ωB97M-V//r²SCAN+rVV10 predicts that C2H4 on hydroxyl-covered wurtzite ZnO (10-10) with μ1-OH, bridging OH and H2O densities of 3.0, 3.0 and 3.0 nm⁻², respectively (adsorbed as the whole molecule, 0.75 per square nanometre) (remark: not checked against measurements) has a binding energy to the surface (negative if bound) of -0.32 eV.

optB88-vdW//rev-vdW-DF2 predicts that CH3C(CH3)NH* on Mo(111) (remark: the same calculation in rev-vdW-DF2 missed its lab check) has a ΔE_ads (negative for stable adsorption) of -2.06 eV and an energy of formation from CH4(g), NH3(g) and H2(g) of 1.03 eV.

rev-vdW-DF2//r²SCAN+rVV10 predicts that dicobalt hexacarbonyl tert-butylacetylene adsorbed on dried amorphous SiO2, with strained, exposed Si and 1.4 free OH per nm² (coverage 0.69 per nm², intact) (remark: the same calculation in r2SCAN+rVV10 missed its lab check; one small patch, and a learned potential made the glass; the surface is metastable, as it has a lower form) has a binding energy to the surface (negative if bound) of -0.68 eV.

r²SCAN+rVV10//rev-vdW-DF2 gives Ru(CO)4(ads) on H-precovered Ru(0001) with an H areal density of 9.8 × 10^14 cm⁻² (cell cross-section 1.02 nm^2) (remark: the same calculation in rev-vdW-DF2 missed its lab check on clean surfaces; it may split as it lands) a ΔE_ads (negative for stable adsorption) of -3.97 eV.

rev-vdW-DF2//r²SCAN+rVV10 predicts that HfCl4* on β-Ga2O3(010) fluorinated with 2.9 on-top and 8.7 bridging F per nm² (adsorbed as the whole molecule, 0.73 per square nanometre) (remark: not checked against measurements; the surface is metastable, as it has a lower form; at best metastable, as a reacted form is lower in r2SCAN+rVV10; a bond of the surface opens) has a binding energy to the surface (negative if bound) of -1.60 eV.

r²SCAN+rVV10 predicts that adsorbed ReF6 on bare Cu(111) (adsorbed as the whole molecule, 1.14 per square nanometre) (remark: this method missed its lab check) has a binding energy to the surface (negative if bound) of -1.78 eV.

rev-vdW-DF2//r²SCAN+rVV10 gives OH adsorbed on Si(100)-(2×1), with one F on each dimer atom (coverage 0.85 per nm², intact) (remark: not checked against measurements; at best metastable, as a reacted form is lower in r2SCAN+rVV10; a bond of the surface opens) a binding energy to the surface (negative if bound) of -3.09 eV.

RPBE//rev-vdW-DF2 predicts that Al(N(CH3)2)2(CH3O) adsorbed on Al-terminated Al3Ta(110) (remark: the same calculation in rev-vdW-DF2 missed its lab check) has a ΔE_ads (negative for stable adsorption) of -1.71 eV and a formation energy (reference states: Al(s), CH4(g), NH3(g), H2O(g), H2(g)) of 3.27 eV.

r²SCAN+rVV10 gives C2H6 bound to hydroxylated α-Al2O3(0001), areal density of bridging OH 15.3/nm² (adsorbed as the whole molecule, 0.73 per square nanometre) (remark: not checked against measurements) a binding energy to the surface (negative if bound) of -0.27 eV.

RPBE gives NH2 on O-terminated TiN(111), with 1 ML O in the next-layer N sites and 1/3 of the O atoms capped by H (adsorbed as the whole molecule, 1.08 per square nanometre) (remark: not checked against measurements; an idealized termination; at best metastable, as a reacted form is lower in r2SCAN+rVV10; a bond of the surface opens) a binding energy to the surface (negative if bound) of -2.04 eV.

rev-vdW-DF2//r²SCAN+rVV10 predicts that acetylacetone (enol) adsorbed on bare monoclinic WO3(001) (adsorbed as the whole molecule, 0.92 per square nanometre) has a binding energy to the surface (negative if bound) of -1.13 eV.

RPBE-D3//r²SCAN+rVV10 gives SiMe3(NHSiMe3) adsorbed on β-Si3N4(0001) with 6.0 OH and 6.0 NH per nm² (adsorbed as the whole molecule, 0.67 per square nanometre) (remark: not checked against measurements; the surface is metastable, as it has a lower form) a binding energy to the surface (negative if bound) of -0.82 eV.